| Formula | Case | Functional | Remark | Arrhenius activation energy of molecular desorption (400 °C) [eV] | Log10 of the rate constant of molecular desorption in s⁻¹ (250 °C) | Log10 of the rate constant of molecular desorption in s⁻¹ (400 °C) | Log10 of the rate constant of molecular desorption in s⁻¹ (550 °C) |
|---|---|---|---|---|---|---|---|
| hydroxylated monoclinic HfO2(-111) slab with a terminal OH density of 2.3 nm⁻² and a bridging OH density of 2.3 nm⁻² | MoO2Cl2 adsorbed on a full inhibitor layer of butanethiol (bound by BuSH + OH* → C4H9S* + H2O; 3.8 per nm²), less one molecule per cell,, 1.31 nm² supercell | transition-state theory on rev-vdW-DF2//r²SCAN+rVV10 | not checked against measurements; with estimated vibrations | 1.49 | 2.6 | 5.9 | 7.9 |